First-principles data

## fluorinated (-111) surface of monoclinic HfO2 with 18.3 F atoms per nm², surface Hf atom (bonded to 3 O and 4 F, and to F of the adsorbate; 2.0 Å below the adsorbate-free surface's top heavy atom) beside reacted SF4 (split into F3S (with no bond to the surface) and F (on Hf)), areal coverage of 0.76 per square nanometer
HSE06 ΔSCF on r²SCAN+rVV10 geometries results
remark: its lab check passed, but had no case like this; the surface is metastable, as it has a lower form; its calibration, in a metal, may not carry over; other products may be lower; less sure for a transition metal in a compound
Hf 4f7/2 BE (vs. E_vac of the adsorbate-free surface, one-point calibration to experiment): 24.98 eV